Simulation summary

TASK run on Al_Ga+F near the a-SiO2/a-InGaZnO4 interface (model 2), 4.1 Å from interface 1 on the amorphous InGaZnO4 side (remark: one site in one model; a metastable level in HSE06; the glass itself may hold the carrier; includes a wider rearrangement of the stack; the same calculation in HSE06 missed its lab check) finished: (+1/0) charge transition level above the VBM of amorphous InGaZnO4 = 0.33 eV